the reaction ScCp2Cl* → ScCpCl* + (Cp)* on Al/Sc-terminated Al3Sc(111) precovered with 2.5 (Cp) per nm², 2.03 nm² cell; RPBE//rev-vdW-DF2 (remark: the path may rise further; a lower path may have been missed; only an estimate, as no saddle converged; DFT didn't follow the whole path); energy of the transition state relative to the gas-phase reactant: 1.96 eV
dissociation of adsorbed Co(CH2CHCH2)(CO)3 into adsorbed Co(CH2CHCH)(CO)3 and H on the Cl-covered, Si-terminated CoSi2(111) surface (8.1 Cl nm⁻²), slab cell with a surface area of 1.49 nm²; r2SCAN+rVV10//rev-vdW-DF2 (remark: the same calculation in rev-vdW-DF2 missed its lab check on clean surfaces' barriers; the barrier may be too high, as the path starts above the reactants' lowest state; the layer rearranges into a higher form than its reference, and a lower one may exist); energy of the transition state relative to the gas-phase reactant: 1.73 eV
reaction Rh(C2H4)2(acac)* → Rh(C2H4)(acac)* + C2H4* on Rh(111) precovered with 10.2 O per nm², 1.57 nm² cell, acac: acetylacetonate; RPBE//rev-vdW-DF2 (remark: any barrier to entering the layer is left out); energy of the transition state relative to the gas-phase reactant: 1.14 eV
H2* → 2 H* on aluminum/nickel-terminated NiAl(110) precovered with 4.3 N(CH3)2* per square nanometre, slab cell with a surface area of 0.94 nm²; r2SCAN+rVV10//rev-vdW-DF2 (remark: the same calculation in rev-vdW-DF2 missed its lab check on clean surfaces' barriers; the barrier may be far too high, as the path may not begin at the reactant's lowest pose; any barrier to entering the layer is left out); energy of the transition state relative to the gas-phase reactant: -0.01 eV
the reaction CH3CH2I* → CH3CHI* + H* on Ir(111) precovered with 11.6 F per nm², 1.03 nm² cell; r2SCAN+rVV10//rev-vdW-DF2 (remark: the same calculation in rev-vdW-DF2 missed its lab check on clean surfaces' barriers; any barrier to entering the layer is left out); energy of the transition state relative to the gas-phase reactant: -2.01 eV
reaction Ru(EtCp)(dmpd)* → Ru(EtCp)* + dmpd* on Ru(10-15) precovered with 5.9 O per nm², 1.69 nm² cell, dmpd: 2,4-dimethylpentadienyl; rev-vdW-DF2 (remark: this method missed its lab check on clean surfaces' barriers; the barrier may be far too high, as the path may not begin at the reactant's lowest pose; the layer rearranges into a higher form than its reference, and a lower one may exist; the search may have missed a lower arrangement of the layer); energy of the transition state relative to the gas-phase reactant: -2.31 eV
the reaction Al(CH3)2Cl* → Al(CH3)Cl* + CH3* on Al/Rh-terminated RhAl(110) precovered with 5.9 Cl per nm², 1.01 nm² cell; optB88-vdW//rev-vdW-DF2 (remark: the same calculation in rev-vdW-DF2 missed its lab check on clean surfaces' barriers; the barrier may be too high, as the path starts above the reactants' lowest state; the layer rearranges into a higher form than its reference, and a lower one may exist); energy of the transition state relative to the gas-phase reactant: -0.64 eV; energy of the transition state less that on the clean surface, both relative to the gas: 0.91 eV
bond-breaking step MoO2I2* → MoO2I* + I* on aluminum-precovered molybdenum (321), 5.4 Al nm⁻², slab cell with a surface area of 1.11 nm²; RPBE//rev-vdW-DF2; energy of the transition state relative to the gas-phase reactant: -3.25 eV; energy of the transition state less that on the clean surface, both relative to the gas: 1.41 eV